DFT results

Within transition-state theory on ωB97M-V//r2SCAN+rVV10, the reaction O-AlEt2* → O-AlHEt* + CH2=CH2 (β-hydride elimination; following O-H* + AlEt3 → O-AlEt2* + C2H6; the grafted Al is bonded to one O and one OH of the surface) on α-cristobalite SiO2(101) with 4.9 single silanols per nm² (1.63 nm² cell) (remark: not checked against measurements) is found to have a log10 of the rate constant of crossing the barrier in s⁻¹ (100 °C) of -14.9, a log10 of the rate constant of crossing the barrier in s⁻¹ (200 °C) of -8.9, a log10 of the rate constant of crossing the barrier in s⁻¹ (300 °C) of -5.0 and a log10 of the rate constant of crossing the barrier in s⁻¹ (400 °C) of -2.3.
The etch step (*Si)2(*SiH)GeF + HF(g) + H2O(g) → (*Si)2GeF2 + *SiH2 + H2O(g) (HF breaking the Ge-Si dimer bond, with H2O as the proton's relay) on Si$_{0.5}$Ge$_{0.5}$(100) (2×1) reconstruction with one H on each atom of the dimers (Ge site, starting bonds (Å): F 1.76, Si 2.40, Si 2.41, Si 2.45, cell 1.22 nm²) was studied in transition-state theory on ωB97M-V//r2SCAN+rVV10 (remark: r2SCAN+rVV10 missed its lab check on barriers; one random arrangement of the alloy), where its log10 of the rate constant of crossing the barrier in s⁻¹ (from the adsorbed state, 25 °C) equals -15.6, its log10 of the rate constant of crossing the barrier in s⁻¹ (from the adsorbed state, 250 °C) equals -3.9 and its log10 of the rate constant of crossing the barrier in s⁻¹ (from the adsorbed state, 600 °C) equals 2.3.
The reaction PH3(g) → PH2* + H* (dissociative adsorption) at the two atoms of one dimer (bare Si and bare Si) on Si(001)-(2×1):Cl surface, apart from the reacting sites (2.36 nm² surface cell) was studied in transition-state theory on RPBE//r2SCAN+rVV10 (remark: r2SCAN+rVV10 missed its lab check on barriers), where its log10 of the rate constant of crossing the barrier in s⁻¹ (from the adsorbed state, 1000 °C) equals 10.4.